We ran PBE on Ba2CaHf3O9 in Amm2 (-1.2% uniaxial strain along [100]) and found that its maximum distance from Ba to its first-shell neighbors is 3.652 Å and its average lateral strain is 0.271 %. When BaTiO3 in C2221 (+1.6% biaxial strain in the (001) plane) is calculated with PBEsol, the maximum distance from Ba to its first-shell neighbors is 3.039 Å and the strain along the (001) plane normal is -0.688 %. When Ba2ScTaO6 in Pmm2 (+1.5% uniaxial strain along [100]) is calculated with r2SCAN, the maximum distance from Ba to its first-shell neighbors is 3.064 Å and the average lateral strain is -0.383 %. We ran PBE on BaMnPbBi in Imm2 (+2.4% uniaxial strain along [001]) and found that its maximum distance from Ba to its first-shell neighbors is 4.125 Å and its average lateral strain is -0.788 %. When Ba2CaNb3O9 in Cmmm (-2% uniaxial strain along [100]) is calculated with PBEsol, the maximum distance from Ba to its first-shell neighbors is 2.954 Å and the average lateral strain is 0.649 %. When Ba4P2FCl in C2/m (+1% biaxial strain in the (010) plane) is calculated with PBEsol, the maximum distance from Ba to its first-shell neighbors is 3.300 Å and the strain along the (010) plane normal is -0.659 %. When BaPbZr2O6 in Pmm2 is calculated with PBEsol, the maximum distance from Ba to its first-shell neighbors is 3.138 Å. We ran r2SCAN on Ba3ZrTi2O9 in Pmm2 (at 3 GPa) and found that its maximum distance from Ba to its first-shell neighbors is 2.973 Å and its (V − V0)/V0 is -1.983 %. We ran PBEsol on Ba2Sc4HfZrO12 in Pm (at 16 GPa) and found that its maximum distance from Ba to its first-shell neighbors is 2.735 Å and its (V − V0)/V0 is -7.832 %. We ran r2SCAN on Ba2TiPbO6 in Amm2 (+1.5% biaxial strain in the (001) plane) and found that its maximum distance from Ba to its first-shell neighbors is 3.057 Å and its strain along the (001) plane normal is -1.010 %. We ran PBEsol on ordered Ba0.5Sr0.5TiO3 in Cm (+0.8% biaxial strain in the (010) plane) and found that its maximum distance from Ba to its first-shell neighbors is 2.928 Å and its strain along the (010) plane normal is -0.329 %. When ordered Ba0.5Ca0.5Mg2As2 in P2/m (-2.4% biaxial strain in the (001) plane) is calculated with PBEsol, the maximum distance from Ba to its first-shell neighbors is 3.195 Å and the strain along the (001) plane normal is 1.497 %. We ran PBEsol on Ba3Ti2SnO9 in Cmmm and found that its maximum distance from Ba to its first-shell neighbors is 2.893 Å. We ran PBEsol on ordered Ba0.5Sr0.5ZrO3 in Imm2 (-1% biaxial strain in the (010) plane) and found that its maximum distance from Ba to its first-shell neighbors is 3.187 Å and its strain along the (010) plane normal is 0.597 %. When ordered BaZr0.5Ti0.5O3 in Amm2 is calculated with PBEsol, the maximum distance from Ba to its first-shell neighbors is 3.073 Å. We ran PBE on Ba4BiAs in Cmcm (+1.5% biaxial strain in the (100) plane) and found that its maximum distance from Ba to its first-shell neighbors is 4.421 Å and its strain along the (100) plane normal is -0.749 %. We ran r2SCAN on Ba2Ni5Ge4 in C2/m (-0.8% biaxial strain in the (010) plane) and found that its maximum distance from Ba to its first-shell neighbors is 4.071 Å and its strain along the (010) plane normal is 0.406 %. We ran r2SCAN on BaTeF6 in Fdd2 (-2% uniaxial strain along [010]) and found that its maximum distance from Ba to its first-shell neighbors is 3.157 Å and its average lateral strain is 0.541 %. We ran PBE on BaCoSO in Cmcm (-1% biaxial strain in the (100) plane) and found that its maximum distance from Ba to its first-shell neighbors is 3.299 Å and its strain along the (100) plane normal is 0.665 %. When Ba2LaNbO6 in C2/m (+1% biaxial strain in the (001) plane) is calculated with PBEsol, the maximum distance from Ba to its first-shell neighbors is 2.831 Å and the strain along the (001) plane normal is -1.006 %. We ran PBE on Ba3Cd2As4 in C2/m (-0.5% biaxial strain in the (100) plane) and found that its maximum distance from Ba to its first-shell neighbors is 4.051 Å and its strain along the (100) plane normal is 0.273 %. When Ba2SrTi3O9 in Pmm2 (-1% uniaxial strain along [100]) is calculated with r2SCAN, the maximum distance from Ba to its first-shell neighbors is 2.916 Å and the average lateral strain is 0.360 %.